DFT results

transition-state theory on rev-vdW-DF2//r2SCAN+rVV10 run on bare Cu(110), reaction [C4H9S]* + MoO2Cl2 → Cl* + [C4H9S]MoO2Cl at a full inhibitor layer of butanethiol (bound by BuSH → C4H9S* + ½ H2; 5.6 per nm²), 1.08 nm² cell, gas at 10 Pa (remark: not checked against measurements; a lower path may exist; from a constrained structure, not a true saddle; the top may be a constrained point on the way into the layer; with estimated vibrations) finished: log k (base 10, k in s⁻¹) for the surface reaction from the adsorbed state at 400 °C = -7.3
transition-state theory on optB88-vdW//r2SCAN+rVV10 run on bare Ru(0001) surface, reaction Ru(tmm)(CO)3 → Ru(tmm)(CO)2* + CO* (Ru(tmm)(CO)3 = tricarbonyl(trimethylenemethane)ruthenium) at a full inhibitor layer of benzoic acid (bound by PhCOOH → C7H5O2* + ½ H2; 1.9 per nm²), 1.57 nm² cell, gas at 10 Pa (remark: not checked against measurements; from a constrained structure, not a true saddle; the inhibitors move aside, over an unknown barrier; the top is only an upper limit; the top may be a constrained point on the way into the layer; with estimated vibrations) finished: log k (base 10, k in s⁻¹) for the surface reaction from the adsorbed state at 250 °C = -5.6, log kb (base 10, backward reaction, s⁻¹) at 250 °C = -7.0, decadic logarithm of the reaction probability per incident molecule at 250 °C = -17.2
transition-state theory on rev-vdW-DF2//r2SCAN+rVV10 run on bare W(110) surface, reaction C8H18O3P* + H2 → OctPO3H2 + H* at a full inhibitor layer of octylphosphonic acid (bound by OctPO3H2 → PC8H18O3* + ½ H2; 5.4 per nm²), 1.48 nm² cell, gas at 10 Pa (remark: r2SCAN+rVV10 missed its lab check on layers' densities and losses) finished: Arrhenius activation energy of the reaction from the adsorbed state at 250 °C = 0.99 eV, log k (base 10, k in s⁻¹) for the surface reaction from the adsorbed state at 250 °C = 3.3, Arrhenius activation energy for product desorption into the gas phase at 250 °C = 1.61 eV, log10(k_des/s⁻¹) of the gaseous product at 250 °C = 8.5, decadic logarithm of the reaction probability per incident molecule at 250 °C = -16.8
HSE06-D3(BJ)//r2SCAN+rVV10 run on amorphous HfO2 with 6.7 OH per nm², reaction O-H* + Hf(NMe2)4 → O-Hf(NMe2)3* + HNMe2 (Hf(NMe2)4 = tetrakis(dimethylamido)hafnium) at a full inhibitor layer of (dimethylamino)dimethyl(3,3,3-trifluoropropyl)silane (bound by SiMe2(C2H4CF3)(NMe2) + H* → SiC5H10F3* + C2H7N; 1.7 per nm²), less one molecule per cell,, 1.19 nm² cell (remark: not checked against measurements; one patch of a glass that a learned potential made) finished: E(adsorbed products) − E(separated reactants) = -1.46 eV, net reaction energy with reactants and products at infinite separation = -2.10 eV
transition-state theory on optB88-vdW//r2SCAN+rVV10 run on disordered RuO2 layer on Ru(0001), with 3.8 OH per nm² (a model of ruthenium's native oxide), carrying the product of O-H* + Mo(NMe2)4 → O-Mo(NMe2)3* + HNMe2, H2 adsorbed, 1.57 nm² cell, gas at 10 Pa (remark: not checked against measurements; its electronic state is in doubt; one patch of a glass that a learned potential made; the precursor's own reaction is doubtful) finished: log10 of the fractional coverage of physisorbed or chemisorbed intact molecules in equilibrium with the gas at 250 °C, not counting reactions = -5.9
transition-state theory on HSE06-D3(BJ)//r2SCAN+rVV10 run on β-Si3N4(0001) with 6.0 OH and 6.0 NH per nm², carrying the product of O-H* + Ru(PhEt)(Et-chd) → O-Ru(PhEt)(Et-chd·H)*, reaction Ru(PhEt)(Et-chd·H)* + H2 → RuH(PhEt)(Et-chd·H)* + H* (with that H on an atom that held the fragment), 1.50 nm² cell, gas at 10 Pa (remark: not checked against measurements; a lower path may exist; the slab has a lower form; with estimated vibrations) finished: log k (base 10, k in s⁻¹) for the surface reaction from the adsorbed state at 250 °C = 2.5
transition-state theory on r2SCAN+rVV10 run on bare TiN(100), reaction WCl5 → WCl4* + Cl* at a full inhibitor layer of aniline (bound by aniline → C6H6N* + ½ H2; 4.5 per nm²), 1.78 nm² cell, gas at 10 Pa (remark: not checked against measurements; from a constrained structure, not a true saddle; its electronic state is in doubt; the adsorbed precursor is ionized, so this holds only at about one per cell; the top may be a constrained point on the way into the layer; with estimated vibrations) finished: Arrhenius activation energy of the reaction from the adsorbed state at 400 °C = 1.57 eV, lg(rf / s⁻¹) per site, reverse reaction excluded, T = 400 °C = -7.5
rev-vdW-DF2//r2SCAN+rVV10 run on amorphous MoO3 with 4.1 OH per nm² (a model of molybdenum's native oxide), reaction [C4H10O3P]* + Ru(tmm)(CO)3 → [C4H10O3P]Ru(tmm)(CO)2* + CO (Ru(tmm)(CO)3 = tricarbonyl(trimethylenemethane)ruthenium) at a full inhibitor layer of butylphosphonic acid (bound by BuPO3H2 + OH* → PC4H10O3* + H2O; 3.4 per nm²), less one molecule per cell,, 1.46 nm² cell (remark: not checked against measurements; a structure isn't fully relaxed; from a constrained structure, not a true saddle; its electronic state is in doubt; may be too low, as electrons probably enter the slab's coarsely sampled conduction band; one patch of a glass that a learned potential made; the reference layer relaxed to a lower form) finished: transition-state energy relative to the separated reactants = 1.28 eV, Ea from the adsorbed state = 1.84 eV
transition-state theory on rev-vdW-DF2//r2SCAN+rVV10 run on amorphous SiO2 film surface with an areal OH density of 4.1/nm², reaction O-[C3H9Si]* + Ir(MeCp)(chd) → O-Ir(chd)* + [C3H9Si]MeCp (Ir(MeCp)(chd) = (1,3-cyclohexadiene)(methylcyclopentadienyl)iridium) at a full inhibitor layer of (dimethylamino)trimethylsilane (bound by SiMe3(NMe2) + H* → SiC3H9* + C2H7N; 2.8 per nm²), 1.45 nm² cell, gas at 10 Pa (remark: not checked against measurements; from a constrained structure, not a true saddle; one patch of a glass that a learned potential made; the slab has a lower form; with estimated vibrations) finished: log k (base 10, k in s⁻¹) for the surface reaction from the adsorbed state at 250 °C = -30.0
transition-state theory on r2SCAN+rVV10 (no better than guessing on published processes) run on Cu(100), with half a layer of Cl in fourfold hollows (c(2×2)) versus amorphous SiO2 with 4.1 OH per nm², initial uptake of tricarbonyl(trimethylenemethane)ruthenium with no inhibitor, precursor at 10 Pa (remark: this method missed its lab check on sticking probabilities; first steps on ideal surfaces, not a film's selectivity; one patch of a glass that a learned potential made; the limits are for a further step that takes 1 s or no time; the reference surface relaxed to a lower form; the slab has a lower form; this approach missed its lab check on selectivity; uptake on Cl-covered Cu may be too high) finished: lower limit of the log₁₀ uptake-rate ratio, Cl-covered Cu to SiO2, at 250 °C = -13.9, lower limit of the log₁₀ uptake-rate ratio, Cl-covered Cu to SiO2, at 350 °C = -11.3, upper-bound estimate of lg[R(Cl-covered Cu)/R(SiO2)], T = 250 °C = -12.4, upper-bound estimate of lg[R(Cl-covered Cu)/R(SiO2)], T = 350 °C = -8.1
HSE06-D3(BJ)//r2SCAN+rVV10 run on amorphous WO3 with 4.1 OH per nm² (a model of tungsten's native oxide), carrying the product of O-H* + Ru(C6H6)(chd) → O-Ru(C6H6)(chd·H)*, reaction Ru(C6H6)(chd·H)* + H2 → RuH(C6H6)* + chd·H2, 1.46 nm² cell (remark: not checked against measurements; one patch of a glass that a learned potential made) finished: net reaction energy with reactants and products at infinite separation = -0.12 eV
transition-state theory on HSE06-D3(BJ)//r2SCAN+rVV10 (no better than guessing on published processes) run on Si0.5Ge0.5(100)-(2×1), with one H on each dimer atom versus amorphous Si3N4 with 4.3 NH2 and 4.3 NH per nm², initial uptake of MoF6 with no inhibitor, precursor at 10 Pa (remark: r2SCAN+rVV10 missed its lab check on sticking probabilities; first steps on ideal surfaces, not a film's selectivity; one patch of a glass that a learned potential made; the slab has a lower form; this approach missed its lab check on selectivity; uptake on H-terminated SiGe may be too high) finished: decimal logarithm of the uptake-rate ratio H:SiGe to Si3N4 at 250 °C = -3.7, decimal logarithm of the uptake-rate ratio H:SiGe to Si3N4 at 400 °C = -2.3, decimal logarithm of the uptake-rate ratio H:SiGe to Si3N4 at 550 °C = -1.3
r2SCAN+rVV10 run on native cobalt oxide, modelled as wurtzite CoO(0001) with 5.7 bridging OH/nm², reaction O-[C6H11]* + MoO2Cl2 → O-MoOCl2(O[C6H11])* at a full inhibitor layer of 3-hexyne (bound by hexyne + H* → C6H11*; 2.8 per nm²), less one molecule per cell,, 1.40 nm² cell (remark: not checked against measurements; other bonds change too) finished: E(adsorbed products) − E(separated reactants) = -1.86 eV
rev-vdW-DF2//r2SCAN+rVV10 run on Mo(110), with half a layer of O in threefold hollows (2×1), reaction MoF6 → MoF5* + F*, 1.12 nm² cell (remark: r2SCAN+rVV10 missed its lab check on barriers; from a constrained structure, not a true saddle; its electronic state is in doubt) finished: transition-state energy relative to the separated reactants = -1.00 eV
transition-state theory on r2SCAN+rVV10 run on Si(100)-(2×1) with two H per dimer, one on each dimer atom, reaction MoO2Cl2 → MoO2Cl* + Cl* (opening one of the surface's Si-Si bonds), 1.18 nm² cell, gas at 10 Pa (remark: this method missed its lab check on sticking probabilities; a lower path may exist; a lower, reacted state exists; a spin crossing wasn't calculated; other bonds change too; the product can fall back, so it assumes a further step that takes 1 s; with estimated vibrations) finished: base-10 logarithm of the per-site net rate in s⁻¹ at 150 °C, assuming no competing reactions = -14.7, base-10 logarithm of the per-site net rate in s⁻¹ at 250 °C, assuming no competing reactions = -14.5, base-10 logarithm of the per-site net rate in s⁻¹ at 350 °C, assuming no competing reactions = -14.3, base-10 logarithm of the per-site net rate in s⁻¹ at 450 °C, assuming no competing reactions = -14.2
transition-state theory on rev-vdW-DF2//r2SCAN+rVV10 run on bare TaN(100), cubic phase, distorted, reaction Hacac → C5H8O2* (in which its C bonds to the surface's N; Hacac = acetylacetone (enol)), 1.54 nm² cell, gas at 10 Pa (remark: this method missed its lab check on sticking probabilities; a structure isn't fully relaxed; its electronic state is in doubt; the ideal slab's distortion is peculiar to this cell; with estimated vibrations) finished: log k (base 10, k in s⁻¹) for the surface reaction from the adsorbed state at 250 °C = -3.3